Computed values

crystal, space group, system, method, remark, result
monoclinic hafnia, P2_1/c, "Mo replacing Hf, net spin 2 μB at charge 0 and 3 μB at charge -1", DD-r²SCAN, such values missed their lab check, vertical emission energy if radiative (electron capture at charge 0) 0.84 eV; vertical photoionization energy (electron release from charge -1) 3.66 eV
cyclo[CH(SiCl3)CHCHCHCH]* → cyclo[CH(SiCl2)CHCHCHCH]* + Cl* on the Si-terminated (111) surface of CoSi2, -, -, rev-vdW-DF2, this method missed its lab check, activation barrier from the adsorbed reactant 1.21 eV; energy of the transition state relative to the gas-phase reactant 0.44 eV
Al2O3 on SiO2 (both amorphous), -, Si atom (bonded to 4 O at 1.59 to 1.68 Å; 0.2 Å into the amorphous Al2O3 from the interface) in a stack, HSE06 ΔSCF, atoms' shifts narrowly missed their lab check; one small model of the interface; the frozen core made Si's shifts 12% too large in test molecules; includes this model's interface dipole, core-level Si 2p binding-energy shift (relative to the mean line inside the amorphous SiO2) -0.82 eV
wurtzite cadmium sulphide, P6_3mc, Si replacing S, G0W0@r²SCAN + r²SCAN+rVV10 relaxation energies, an unsure finite-size correction; not converged with the cell's size; not checked against measurements, transition level above valence band (+4/+2) 0.75 eV
gas-phase dissociative ionization e⁻ + MoOCl(NMe2) → MoOCl⁺ + NMe2 + 2 e⁻, -, -, r²SCAN-D4//ωB97X-D3(BJ), not checked against measurements; a ground state's spin is unsure, thermochemical threshold energy at 0 K 11.62 eV
isolated system of one neutral rhodium atom and one neutral indium atom, -, "lowest electronic state found, head-on collision, by centre-of-mass energy", scalar-relativistic ωB97M-V, not checked against measurements, distance of closest approach (at 1 eV) 1.943 Å; distance of closest approach (at 3 eV) 1.855 Å; distance of closest approach (at 10 eV) 1.686 Å; distance of closest approach (at 30 eV) 1.476 Å; distance of closest approach (at 100 eV) 1.206 Å; distance of closest approach (at 300 eV) 0.950 Å
gas-phase dissociative electron attachment e⁻ + MoCpMe2 → MoCpMe + CH3⁻, -, -, r²SCAN-D4//ωB97X-D3(BJ), not checked against measurements; a ground state's spin is unsure, thermochemical threshold energy at 0 K 2.37 eV
extra O atom at an interstitial site near the amorphous HfO2/amorphous In3GaZn2O8 interface, -, "1.8 Å into the amorphous In3GaZn2O8 from interface 1, bonded to 1 Hf + 1 In + 1 O at charge +2, bonded to 2 Hf + 1 Zn at charge -2", HISS, one site in one model; a metastable level in HSE06; its depth differs with its charge; the same calculation in HSE06 missed its lab check, transition level above valence band of amorphous In3GaZn2O8 (-1/-2) 1.77 eV
"MoCl4 + SiH2I2 → MoCl3I + SiH2ClI TS (ligand exchange, gas phase)", -, triplet path, ωB97X-D3(BJ), -, Mo-Cl distance (breaking bond) 2.52 Å; Mo-Cl Mayer bond order (breaking bond) 0.54; Si-I distance (breaking bond) 2.69 Å; Si-I Mayer bond order (breaking bond) 0.65; Mo-I distance (forming bond) 2.62 Å; Mo-I Mayer bond order (forming bond) 0.91
clean Ru(0001), -, "reaction MoO2Cl2 → MoO2Cl2* (between the inhibitors) at a full inhibitor layer of trimethoxy(propyl)silane (bound by Si(nPr)(OMe)3 → SiC6H15O3* + ½ H2; 1.9 per nm²), 1.57 nm² cell", rev-vdW-DF2//r²SCAN+rVV10, "not checked against measurements; the inhibitors move aside, over an unknown barrier", reaction energy (from the separated reactants to the adsorbed products) -1.52 eV
bond cleavage in isolated Pt(CO)2(PF3)⁻ giving Pt(CO)2⁻ + PF3, -, -, ωB97M-V//ωB97X-D3(BJ), not checked against measurements, dissociation energy at 0 K 1.56 eV
gas-phase reaction Ge(nPr)4 → Ge(nPr)3 + nPr, -, -, a collision-limit estimate on PBE0-D3(BJ), not checked against measurements, log10 of an upper bound on the high-pressure rate constant in s⁻¹ (200 °C) -13.0; log10 of an upper bound on the high-pressure rate constant in s⁻¹ (300 °C) -6.9; log10 of an upper bound on the high-pressure rate constant in s⁻¹ (400 °C) -2.7